Calculated properties

amorphous 2:1:2 indium-gallium-zinc oxide, In atom (with a share of the trapped electrons; neighbours O at 2.16, 2.18, 2.35, 2.46 and 2.47 Å; nearest metal In at 2.81 Å; 4.37 Å from the defect) at interstitial H (charge -1; as a hydroxyl; nearest metals Ga at 2.3 Å, In at 2.4 Å, Zn at 2.7 Å, In at 2.7 Å and Zn at 2.8 Å) by r2SCAN meta-GGA (remark: not checked against measurements; a learned potential made the glass; it may ionize in a larger cell; metals trap two of the electrons, and in HSE06 such forms are almost never as stable as charge +1; without the cell's charged background, about 0.2 eV higher per unit of positive charge; with the core hole its sign may differ) → initial-state In 1s binding-energy shift (relative to its element's mean in the defect-free film) 0.19 eV, initial-state In 1s binding-energy shift (relative to the same atom without the defect) -0.30 eV
amorphous 2:2:1 indium-gallium-zinc oxide, In atom (bonded to 6 O; 2.63 Å from the defect) at interstitial H (charge +1; as a hydroxyl; nearest metals Ga at 2.3 Å, Ga at 2.3 Å, Zn at 2.4 Å, Zn at 2.5 Å and In at 2.6 Å) by r2SCAN meta-GGA (remark: not checked against measurements; a learned potential made the glass; includes a lasting rearrangement of the glass; without the cell's charged background, about 0.2 eV higher per unit of positive charge; with the core hole its sign may differ) → initial-state In 1s binding-energy shift (relative to its element's mean in the defect-free film) -0.15 eV, initial-state In 1s binding-energy shift (relative to the same atom without the defect) -0.04 eV
amorphous InGaZnO4 quenched at 3 K/ps, In atom (bonded to 6 O; 3.51 Å from the defect) at an O vacancy holding two H (charge 0; as two H on metals; the missing O was bonded to 2 In and 1 Ga; nearest metals Ga at 1.9 Å, In at 2.0 Å, In at 2.5 Å, Zn at 3.1 Å and Ga at 3.4 Å) by r2SCAN meta-GGA (remark: not checked against measurements; a learned potential made the glass; with the core hole its sign may differ) → initial-state In 1s binding-energy shift (relative to its element's mean in the defect-free film) -0.09 eV, initial-state In 1s binding-energy shift (relative to the same atom without the defect) 0.03 eV
amorphous In2O3, In atom (bonded to 5 O; 3.20 Å from the defect) at interstitial H (charge +1; as a hydroxyl; nearest metals In at 2.6 Å, In at 2.6 Å, In at 2.9 Å, In at 3.0 Å and In at 3.2 Å) by r2SCAN meta-GGA (remark: not checked against measurements; a learned potential made the glass; without the cell's charged background, about 0.2 eV higher per unit of positive charge; with the core hole its sign may differ) → initial-state In 1s binding-energy shift (relative to its element's mean in the defect-free film) -0.07 eV, initial-state In 1s binding-energy shift (relative to the same atom without the defect) 0.01 eV
amorphous 4:1:1 indium-gallium-zinc oxide, In atom (bonded to 4 O; to 6 O without the defect; 3.20 Å from the defect) at an O vacancy holding two H (charge +2; as one H on metal and a hydroxyl; the missing O was bonded to 4 In; nearest metals In at 2.1 Å, In at 2.2 Å, In at 2.3 Å, In at 2.7 Å and In at 3.6 Å) by r2SCAN meta-GGA (remark: not checked against measurements; a learned potential made the glass; includes a lasting rearrangement of the glass; without the cell's charged background, about 0.2 eV higher per unit of positive charge; with the core hole its sign may differ) → initial-state In 1s binding-energy shift (relative to its element's mean in the defect-free film) 0.47 eV, initial-state In 1s binding-energy shift (relative to the same atom without the defect) 0.35 eV
In-Ga-O in the amorphous phase (In:Ga at. ratio 3:1), In atom (bonded to 5 O; to 6 O without the defect; 3.63 Å from the defect) at interstitial H (charge -1; as H on metal; nearest metals In at 1.8 Å, In at 2.0 Å, Ga at 3.3 Å, Ga at 3.4 Å and Ga at 3.5 Å) by r2SCAN meta-GGA (remark: not checked against measurements; a learned potential made the glass; usually not the lowest form at this charge; includes a lasting rearrangement of the glass; without the cell's charged background, about 0.2 eV higher per unit of positive charge; with the core hole its sign may differ) → initial-state In 1s binding-energy shift (relative to its element's mean in the defect-free film) 0.08 eV, initial-state In 1s binding-energy shift (relative to the same atom without the defect) 0.04 eV
amorphous In-Ga-Zn oxide (In:Ga:Zn = 2:1:1), In atom (with a share of the trapped electrons; neighbours O at 2.12, 2.15, 2.18 and 2.29 Å; nearest metal Ga at 2.66 Å; 1.68 Å from the defect) at an O vacancy holding one H (charge -1; as H on metal; the missing O was bonded to 3 In and 1 Zn; nearest metals Ga at 1.6 Å, In at 1.7 Å, In at 2.4 Å, Zn at 3.0 Å and In at 3.6 Å) by r2SCAN meta-GGA (remark: not checked against measurements; a learned potential made the glass; metals trap two of the electrons, and in HSE06 such forms are almost never as stable as charge +1; without the cell's charged background, about 0.2 eV higher per unit of positive charge; with the core hole its sign may differ) → initial-state In 1s binding-energy shift (relative to its element's mean in the defect-free film) 0.04 eV, initial-state In 1s binding-energy shift (relative to the same atom without the defect) 0.32 eV
In-Zn-O in the amorphous phase (In:Zn at. ratio 1:2), In atom (bonded to 4 O and 1 H; to 5 O without the defect; 1.93 Å from the defect) at an O vacancy holding two H (charge 0; as two H on metals; the missing O was bonded to 2 In and 2 Zn; nearest metals Zn at 1.9 Å, In at 2.1 Å, In at 2.2 Å, Zn at 3.0 Å and Zn at 3.3 Å) by r2SCAN meta-GGA (remark: not checked against measurements; a learned potential made the glass; with the core hole its sign may differ) → initial-state In 1s binding-energy shift (relative to its element's mean in the defect-free film) 0.12 eV, initial-state In 1s binding-energy shift (relative to the same atom without the defect) 0.42 eV
amorphous In-Ga oxide (In:Ga = 1:1), In atom (bonded to 6 O; 4.00 Å from the defect) at an O vacancy holding one H (charge -1; as H on metal; the missing O was bonded to 2 In and 1 Ga; nearest metals In at 1.8 Å, In at 2.1 Å, Ga at 2.1 Å, In at 3.7 Å and Ga at 3.7 Å) by r2SCAN meta-GGA (remark: not checked against measurements; a learned potential made the glass; metals trap two of the electrons, and in HSE06 such forms are almost never as stable as charge +1; without the cell's charged background, about 0.2 eV higher per unit of positive charge; with the core hole its sign may differ) → initial-state In 1s binding-energy shift (relative to its element's mean in the defect-free film) -0.37 eV, initial-state In 1s binding-energy shift (relative to the same atom without the defect) -0.13 eV
amorphous In-Ga-Zn oxide (In:Ga:Zn = 5:1:3), In atom (bonded to 5 O; 3.65 Å from the defect) at an O vacancy (charge 0; the missing O was bonded to 3 In and 1 Zn; nearest metals Zn at 1.6 Å, In at 2.0 Å, In at 2.2 Å, In at 2.4 Å and In at 3.6 Å) by r2SCAN meta-GGA (remark: not checked against measurements; a learned potential made the glass; it may ionize in a larger cell; with the core hole its sign may differ) → initial-state In 1s binding-energy shift (relative to its element's mean in the defect-free film) -0.37 eV, initial-state In 1s binding-energy shift (relative to the same atom without the defect) -0.04 eV
amorphous 4:2:3 indium-gallium-zinc oxide, In atom (bonded to 4 O; to 5 O without the defect; 2.70 Å from the defect) at an O vacancy (charge 0; the missing O was bonded to 3 In and 1 Zn; nearest metals In at 1.7 Å, In at 2.1 Å, Zn at 2.4 Å, In at 2.7 Å and Zn at 3.1 Å) by r2SCAN meta-GGA (remark: not checked against measurements; a learned potential made the glass; it may ionize in a larger cell; with the core hole its sign may differ) → initial-state In 1s binding-energy shift (relative to its element's mean in the defect-free film) 0.36 eV, initial-state In 1s binding-energy shift (relative to the same atom without the defect) 0.16 eV
In-Ga-O in the amorphous phase (In:Ga at. ratio 2:1), In atom (bonded to 5 O; 2.16 Å from the defect) at an O vacancy (charge +2; the missing O was bonded to 3 In and 1 Ga; nearest metals Ga at 2.1 Å, In at 2.2 Å, In at 2.6 Å, In at 2.6 Å and Ga at 3.3 Å) by r2SCAN meta-GGA (remark: not checked against measurements; a learned potential made the glass; without the cell's charged background, about 0.2 eV higher per unit of positive charge; with the core hole its sign may differ) → initial-state In 1s binding-energy shift (relative to its element's mean in the defect-free film) 0.32 eV, initial-state In 1s binding-energy shift (relative to the same atom without the defect) 0.39 eV